Computed values

Q: What does SevenNet-0 (machine-learned potential) give for CaAl2SnO6 in R3?
A: The Voigt–Reuss–Hill shear modulus is 76.29 GPa, the E_VRH is 196.1 GPa, the second-order elastic constant C11 is 301.2 GPa, the second-order elastic constant C12 is 134.4 GPa, the second-order elastic constant C13 is 75.06 GPa and the second-order elastic constant C33 is 226.5 GPa.

Q: What does rev-vdW-DF2 give for In2Se2S in Cm?
A: The calculated lowest direct band-gap energy E_dir is 0.798 eV.

Q: What does rVV10 give for PbSe in P63mc?
A: The lowest optical phonon frequency at Γ (imaginary shown as negative) is 18.81 1/cm.

Q: What does MS1 give for Ru2AgCu5 in P4/mmm?
A: The heat of formation is 0.3 eV atom⁻¹.

Task: estimate the GGA-PBEsol result for MnZnCo2Se4 in P-42m (remark: doubtful).
Answer: calculated band gap 0.0 eV

Q: What does DD-r²SCANH give for In2Ga2SSe3 in Pm?
A: The calculated band gap is 1.9 eV.

Q: What does r2SCAN meta-GGA give for Nb5W2 in R-3m?
A: The electronic DOS in a window of about ±0.2 eV centered on the Fermi energy is 0.961 states/eV per atom.

Task: estimate the vdW-DF2 result for LiCu3 in Pm-3m (remark: without LO-TO splitting).
Answer: highest-frequency Γ mode without LO–TO splitting 344 1/cm

Task: estimate the DFT-LDA result for VRuNi in P-6m2.
Answer: calculated band gap 0.0 eV

Task: estimate the PET-OMat-S (machine-learned potential) result for PdNi8 in I4/mmm.
Answer: second-order elastic constant C44 118.0 GPa, Poisson's ratio (Voigt–Reuss–Hill average) 0.312, polycrystalline longitudinal elastic wave velocity v_l 5.756 km s⁻¹, speed of sound (shear waves, polycrystal) 3.012 km s⁻¹ and Debye characteristic temperature from elastic data 446.6 K

Task: estimate the r2SCAN meta-GGA result for ZnBr3 in C2.
Answer: bulk elastic modulus 7 GPa

Q: What does HSE06 hybrid DFT give for Cd5ZnSeS3Te2 in Cm (-2% biaxial strain in the (010) plane)?
A: The longest Cd bond length in the first coordination shell is 2.814 Å and the out-of-plane strain normal to (010) is 2.079 %.